Calculated properties

harmonic transition-state theory on optB88-vdW//rev-vdW-DF2 predicts that CH₂C(CH)O* → CH₂C(C)O* + H* on Pt(111) (remark: the same calculation in rev-vdW-DF2 missed its lab check on barriers) has a log10 of the forward rate constant in s⁻¹ at 200 °C of 8.1, a log10 of the forward rate constant in s⁻¹ at 300 °C of 9.0, a log10 of the forward rate constant in s⁻¹ at 400 °C of 9.6 and a log₁₀(k_−1/s⁻¹), reverse step, per site with θ = 1 for each reacting adsorbate, T = 300 °C of 8.1.
harmonic transition-state theory on optB88-vdW//rev-vdW-DF2 gives Pt(CO)* → Pt* + CO* on the Si-terminated PtSi(011) surface (b < a < c) (remark: the same calculation in rev-vdW-DF2 missed its lab check on barriers) a log10 of the forward rate constant in s⁻¹ at 200 °C of -3.3, a log10 of the forward rate constant in s⁻¹ at 300 °C of -0.5, a log10 of the forward rate constant in s⁻¹ at 400 °C of 1.4 and a log₁₀(k_−1/s⁻¹), reverse step, per site with θ = 1 for each reacting adsorbate, T = 300 °C of 11.6.
harmonic transition-state theory on RPBE//rev-vdW-DF2 gives *NH₃ + *I → *NH₂ + *HI on the mixed Al/Sc-terminated Al₃Sc(111) surface a log₁₀(k1/s⁻¹), forward step, per site with θ = 1 for each adsorbed reactant, T = 200 °C of -4.9, a log₁₀(k1/s⁻¹), forward step, per site with θ = 1 for each adsorbed reactant, T = 300 °C of -2.1, a log₁₀(k1/s⁻¹), forward step, per site with θ = 1 for each adsorbed reactant, T = 400 °C of 0.0 and a log₁₀(k_−1/s⁻¹), reverse step, per site with θ = 1 for each reacting adsorbate, T = 300 °C of 9.9.
harmonic transition-state theory on rev-vdW-DF2 predicts that H atom transfer from adsorbed SiHOH to the Si-terminated (112) surface of tetragonal MoSi₂, leaving SiOH* (remark: this method missed its lab check on barriers) has a log10 of the forward rate constant in s⁻¹ at 200 °C of 5.8, a log10 of the forward rate constant in s⁻¹ at 300 °C of 6.9 and a log10 of the forward rate constant in s⁻¹ at 400 °C of 7.8.
harmonic transition-state theory on RPBE//rev-vdW-DF2 predicts that the reaction RhF6* + Si* → RhF5* + SiF* on Si-terminated MnP-type RhSi(011) (axes b < a < c) (remark: the path may rise further; a lower minimum lies just before the saddle; only an estimate, as no saddle converged) has a log₁₀(k1/s⁻¹), forward step, per site with θ = 1 for each adsorbed reactant, T = 200 °C of 11.6, a log₁₀(k1/s⁻¹), forward step, per site with θ = 1 for each adsorbed reactant, T = 300 °C of 11.8 and a log₁₀(k1/s⁻¹), forward step, per site with θ = 1 for each adsorbed reactant, T = 400 °C of 11.9.
harmonic transition-state theory on optB88-vdW//rev-vdW-DF2 gives the reaction Rh(EtCp)(chd)* + O* → Rh(cyclo[CH2CHCHCHCHCH])(EtCp)* + OH* on Rh(211) (chd: 1,3-cyclohexadiene) (remark: the same calculation in rev-vdW-DF2 missed its lab check on barriers; the barrier may be too low, as DFT didn't follow the whole path; a much lower path may exist) a log₁₀(k1/s⁻¹), forward step, per site with θ = 1 for each adsorbed reactant, T = 200 °C of -4.5, a log₁₀(k1/s⁻¹), forward step, per site with θ = 1 for each adsorbed reactant, T = 300 °C of -1.4 and a log₁₀(k1/s⁻¹), forward step, per site with θ = 1 for each adsorbed reactant, T = 400 °C of 0.7.
harmonic transition-state theory on rev-vdW-DF2 gives CH₃C(CH₃)O* → CH₃C(CH₂)O* + H* on Ru(0001) (remark: this method missed its lab check on barriers) a log10 of the forward rate constant in s⁻¹ at 200 °C of 10.6, a log10 of the forward rate constant in s⁻¹ at 300 °C of 11.0, a log10 of the forward rate constant in s⁻¹ at 400 °C of 11.3, a log₁₀(k_−1/s⁻¹), reverse step, per site with θ = 1 for each reacting adsorbate, T = 300 °C of 4.8 and a log₁₀ of the surface reaction probability per collision from the gas phase at 300 °C of 0.0.
harmonic transition-state theory on rev-vdW-DF2 gives the reaction Ti(N(CH3)2)2* + H* → Ti(N(CH3)2)* + HN(CH3)2* on Si-terminated C49-TiSi2(021) (axes a < c < b) (remark: this method missed its lab check on barriers; the saddle is only one stage's, and another may be higher; DFT didn't follow the whole path) a log₁₀(k1/s⁻¹), forward step, per site with θ = 1 for each adsorbed reactant, T = 200 °C of -0.9, a log₁₀(k1/s⁻¹), forward step, per site with θ = 1 for each adsorbed reactant, T = 300 °C of 1.7, a log₁₀(k1/s⁻¹), forward step, per site with θ = 1 for each adsorbed reactant, T = 400 °C of 3.6 and a log₁₀(k_−1/s⁻¹), reverse step, per site with θ = 1 for each reacting adsorbate, T = 300 °C of 3.7.
harmonic transition-state theory on rev-vdW-DF2 predicts that Al(C₂H₅)₃* → Al(C₂H₅)₂* + C₂H₅* on C₂H₅-precovered, Al-terminated θ-CuAl₂(001) (6.2 C₂H₅/nm²) (surface cell area 1.46 nm²) (remark: this method missed its lab check on clean surfaces' barriers; the surface itself rearranges; the layer rearranges into a higher form than its reference, and a lower one may exist; may be too fast, as any rise to the separated fragments isn't counted) has a log10 of the forward rate constant in s⁻¹ at 200 °C of -15.7, a log10 of the forward rate constant in s⁻¹ at 300 °C of -11.5, a log10 of the forward rate constant in s⁻¹ at 400 °C of -8.5 and a log10 of the reactive sticking probability at 300 °C, assuming no blocking by the layer of -24.0.
harmonic transition-state theory on optB88-vdW//rev-vdW-DF2 gives the reaction Al(CH3CH(CH2)CH3)2Cl* → Al(CH3CH(CH2)CH3)Cl* + CH3CH(CH2)CH3* on Al/Ir-terminated IrAl(110) (remark: the same calculation in rev-vdW-DF2 missed its lab check on barriers; an adsorbate has partly split) a log10 of the forward rate constant in s⁻¹ at 200 °C of 6.3, a log10 of the forward rate constant in s⁻¹ at 300 °C of 7.4 and a log10 of the forward rate constant in s⁻¹ at 400 °C of 8.2.
harmonic transition-state theory on r2SCAN+rVV10//rev-vdW-DF2 gives (CH₃)₃CN(a) → CH₃C(CH₂)(CH₃)N(a) + H(a) on the Si-terminated (110) face of Mo₅Si₃ (remark: the same calculation in rev-vdW-DF2 missed its lab check on barriers; the barrier may be too low, as DFT didn't follow the whole path) a log10 of the forward rate constant in s⁻¹ at 200 °C of -4.8, a log10 of the forward rate constant in s⁻¹ at 300 °C of -1.9, a log10 of the forward rate constant in s⁻¹ at 400 °C of 0.2 and a log₁₀(k_−1/s⁻¹), reverse step, per site with θ = 1 for each reacting adsorbate, T = 300 °C of -2.0.
harmonic transition-state theory on r2SCAN+rVV10//rev-vdW-DF2 predicts that the reaction Mo(C2H5)Cp2Cl* → Mo(C2H4)Cp2Cl* + H* on Mo(110) (remark: the same calculation in rev-vdW-DF2 missed its lab check on barriers; the barrier may be far too high, as the path may not begin at the reactant's lowest pose; only an estimate, as no saddle converged) has a log10 of the forward rate constant in s⁻¹ at 200 °C of 9.3, a log10 of the forward rate constant in s⁻¹ at 300 °C of 10.0 and a log10 of the forward rate constant in s⁻¹ at 400 °C of 10.4.
harmonic transition-state theory on r2SCAN+rVV10//rev-vdW-DF2 gives the surface step NH₂(ads) → NH(ads) + H(ads) on CsCl-structured RuSi(110) with mixed Ru/Si termination (remark: the same calculation in rev-vdW-DF2 missed its lab check on barriers) a log10 of the forward rate constant in s⁻¹ at 200 °C of 4.2, a log10 of the forward rate constant in s⁻¹ at 300 °C of 5.8, a log10 of the forward rate constant in s⁻¹ at 400 °C of 6.9 and a log₁₀(k_−1/s⁻¹), reverse step, per site with θ = 1 for each reacting adsorbate, T = 300 °C of 3.8.
harmonic transition-state theory on optB88-vdW//rev-vdW-DF2 predicts that the reaction CH2CNHC* → CH2CNC* + H* on Ni(111) (remark: the same calculation in rev-vdW-DF2 missed its lab check on barriers) has a log10 of the forward rate constant in s⁻¹ at 200 °C of 2.0, a log10 of the forward rate constant in s⁻¹ at 300 °C of 4.0, a log10 of the forward rate constant in s⁻¹ at 400 °C of 5.4 and a log₁₀(k_−1/s⁻¹), reverse step, per site with θ = 1 for each reacting adsorbate, T = 300 °C of 2.1.
harmonic transition-state theory on rev-vdW-DF2 gives CHNH₂* → CNH₂* + H* on Hf/N-terminated HfN(100) (remark: this method missed its lab check on barriers; the program warned about an electronic state) a log10 of the forward rate constant in s⁻¹ at 200 °C of 1.8, a log10 of the forward rate constant in s⁻¹ at 300 °C of 3.7, a log10 of the forward rate constant in s⁻¹ at 400 °C of 5.1 and a log₁₀(k_−1/s⁻¹), reverse step, per site with θ = 1 for each reacting adsorbate, T = 300 °C of 6.2.
harmonic transition-state theory on rev-vdW-DF2 predicts that the Ir(CH₂CHCH₂)(CO)₃* + O* → Ir(CO)₃* + CH₂CH(CH₂)O* step on the (211) surface of Ir (remark: this method missed its lab check on barriers; the barrier may be far too high, as the path may not begin at the reactant's lowest pose; only an estimate, as no saddle converged; further bonds break past the saddle) has a log₁₀(k1/s⁻¹), forward step, per site with θ = 1 for each adsorbed reactant, T = 200 °C of -2.0, a log₁₀(k1/s⁻¹), forward step, per site with θ = 1 for each adsorbed reactant, T = 300 °C of 0.8, a log₁₀(k1/s⁻¹), forward step, per site with θ = 1 for each adsorbed reactant, T = 400 °C of 2.7 and a log₁₀(k_−1/s⁻¹), reverse step, per site with θ = 1 for each reacting adsorbate, T = 300 °C of -8.0.